Calculations on Ba2AlGa3Se8 [Pm, No. 6] with PBEsol yield a hole effective mass (harmonic mean over directions) of 0.793 mₑ, a GH of 16.62 GPa, a modulus of elasticity (Hill average) of 42.08 GPa, a highest phonon frequency at q = 0 for the cell used in the calculation of 380.4 cm-1, a ΔE_mix vs. Cccm BaGa2Se4 and Cccm BaAl2Se4 of 0.542 meV per atom and a VRH Poisson's ratio of 0.266.
With LDA, we obtain for Ca2TiGeO6 [Fm-3m, No. 225] a hole effective mass (harmonic mean over directions) of 1.040 mₑ, a GH of 122.3 GPa, a modulus of elasticity (Hill average) of 308.0 GPa, a C11 of 392.7 GPa and a C12 of 123.4 GPa.
Calculations on Li2TlInI4 [P2/m, No. 10] with r2SCAN+rVV10 yield a hole effective mass (harmonic mean over directions) of 0.474 mₑ.
Calculations on Be2Zn2STe3 [Pmm2] with BLYP+D4 yield a hole effective mass (harmonic mean over directions) of 0.303 mₑ, a GH of 33.36 GPa, a modulus of elasticity (Hill average) of 84.31 GPa, a VRH Poisson's ratio of 0.264 and a polycrystalline longitudinal sound velocity of 4.515 km/s.